DFT results

We ran r²SCAN-D4//ωB97X-D3(BJ) on the gas-phase dissociation (SiH2O)3 → H5O3Si3 (SMILES O1[SiH]O[SiH2]O[SiH2]1) + H (parent molecule: cyclotrisiloxane) (remark: not checked against measurements) and found that its bond dissociation energy D_0 is 3.81 eV.
We ran r²SCAN-D4//ωB97X-D3(BJ) on the gas-phase dissociation Zr(NH2)2(NMe2)2 → Zr(NH2)(NMe2)2 + NH2 (remark: not checked against measurements) and found that its bond dissociation energy D_0 is 4.01 eV.
When the gas-phase dissociation SH(NMe2) → SH + NMe2 is calculated with B2GP-PLYP-D3(BJ)//ωB97X-D3(BJ) (remark: not checked against measurements), the bond dissociation energy D_0 is 2.45 eV.
When the gas-phase dissociation Ru(CO)3(PF3) → Ru(CO)2(PF3) + CO is calculated with PBE0-D3(BJ)//ωB97X-D3(BJ) (remark: not checked against measurements), the bond dissociation energy D_0 is 1.90 eV.
We ran r²SCAN-D4//ωB97X-D3(BJ) on the reaction SrF2(g) → SrF(g) + F(g) (remark: not checked against measurements) and found that its bond dissociation energy D_0 is 5.89 eV.
We ran CCSD(T)//ωB97X-D3(BJ) on the reaction WOCl(g) → WO(g) + Cl(g) (remark: not checked against measurements; some of this molecule's thresholds have a large triples correction; a ground state's spin is unsure) and found that its bond dissociation energy D_0 is 4.36 eV.
When the gas-phase dissociation PhCF3 → Ph + CF3 (parent molecule: trifluoromethylbenzene) is calculated with r²SCAN-D4//ωB97X-D3(BJ) (remark: not checked against measurements), the bond dissociation energy D_0 is 4.35 eV.
When the gas-phase dissociation tBuCOOH → tBu + HOCO (parent molecule: pivalic acid) is calculated with ωB97M-V//ωB97X-D3(BJ) (remark: not checked against measurements), the bond dissociation energy D_0 is 3.86 eV.
We ran r²SCAN-D4//ωB97X-D3(BJ) on the gas-phase dissociation ZnCl(StBu) → Zn(StBu) + Cl (remark: not checked against measurements) and found that its bond dissociation energy D_0 is 4.48 eV.
When the gas-phase dissociation ZnCpMe → ZnMe + Cp is calculated with PBE0-D3(BJ)//ωB97X-D3(BJ) (remark: not checked against measurements), the bond dissociation energy D_0 is 2.98 eV.
When the gas-phase dissociation AsH2(NEt2) → AsH(NEt2) + H is calculated with r²SCAN-D4//ωB97X-D3(BJ) (remark: not checked against measurements), the bond dissociation energy D_0 is 2.69 eV.
We ran r²SCAN-D4//ωB97X-D3(BJ) on the gas-phase dissociation Sn(vinyl)4 → Sn(vinyl)3 + C2H3 (remark: not checked against measurements) and found that its bond dissociation energy D_0 is 2.91 eV.